Computed values

| Formula | Space group | Case | Theory | Remark | Result |
|---|---|---|---|---|---|
| Cu2Mg | Fd-3m, No. 227 | relaxed using the r2SCAN functional | HSE | - | ballistic conductance per area (across the (001) plane) 0.961 ×10¹⁵ S/m²; ballistic conductance per area (across the (110) plane) 0.990 ×10¹⁵ S/m²; ballistic conductance per area (across the (111) plane) 0.937 ×10¹⁵ S/m² |
| LuNi4Sn | F-43m | r2SCAN structure | r²SCAN+SOC | - | ballistic conductance per area (across the (001) plane) 0.450 ×10¹⁵ S/m²; ballistic conductance per area (across the (110) plane) 0.477 ×10¹⁵ S/m²; ballistic conductance per area (across the (111) plane) 0.485 ×10¹⁵ S/m² |
| Cu4Ge4Y3 | Immm, No. 71 | relaxed using the r2SCAN functional, a the shortest axis and c the longest | r²SCAN+SOC | - | ballistic conductance per area (across the (111) plane) 0.285 ×10¹⁵ S/m² |
| Ag2InMg | Fm-3m, No. 225 | relaxed using the r2SCAN functional | HSE | the lattice has imaginary phonons at 295 K in one or more functionals | ballistic conductance per area (across the (001) plane) 0.612 ×10¹⁵ S/m²; ballistic conductance per area (across the (110) plane) 0.606 ×10¹⁵ S/m²; ballistic conductance per area (across the (111) plane) 0.632 ×10¹⁵ S/m² |
| B6Ca3Rh8 | Fmmm, No. 69 | relaxed using the r2SCAN functional, a the shortest axis and c the longest | LAK | - | ballistic conductance per area (across the (001) plane) 0.321 ×10¹⁵ S/m²; ballistic conductance per area (across the (100) plane) 0.352 ×10¹⁵ S/m²; ballistic conductance per area (across the (010) plane) 0.293 ×10¹⁵ S/m²; ballistic conductance per area (across the (110) plane) 0.340 ×10¹⁵ S/m²; ballistic conductance per area (across the (101) plane) 0.357 ×10¹⁵ S/m²; ballistic conductance per area (across the (011) plane) 0.323 ×10¹⁵ S/m² |
| CuGeSc | P-62m, No. 189 | relaxed using the r2SCAN functional | r²SCAN | - | ballistic conductance per area (across the (0001) plane) 0.182 ×10¹⁵ S/m²; ballistic conductance per area (across the (10-10) plane) 0.102 ×10¹⁵ S/m²; ballistic conductance per area (across the (11-20) plane) 0.0986 ×10¹⁵ S/m²; ballistic conductance per area (across the (10-11) plane) 0.163 ×10¹⁵ S/m² |
| LiNi2Si | Fm-3m, No. 225 | - | r²SCAN+SOC | not checked against measurements | ballistic conductance per area (across the (001) plane) 1.14 ×10¹⁵ S/m²; ballistic conductance per area (across the (110) plane) 1.18 ×10¹⁵ S/m²; ballistic conductance per area (across the (111) plane) 1.22 ×10¹⁵ S/m²; ballistic conductance per area (mean over all planes) 1.18 ×10¹⁵ S/m² |
| Ni2Si2Zr | I4/mmm, No. 139 | - | GGA-PBEsol | not checked against measurements | ballistic conductance per area (across the (001) plane) 0.913 ×10¹⁵ S/m²; ballistic conductance per area (across the (100) plane) 0.712 ×10¹⁵ S/m²; ballistic conductance per area (across the (110) plane) 0.685 ×10¹⁵ S/m²; ballistic conductance per area (across the (101) plane) 0.759 ×10¹⁵ S/m²; ballistic conductance per area (across the (111) plane) 0.695 ×10¹⁵ S/m²; ballistic conductance per area (mean over all planes) 0.785 ×10¹⁵ S/m² |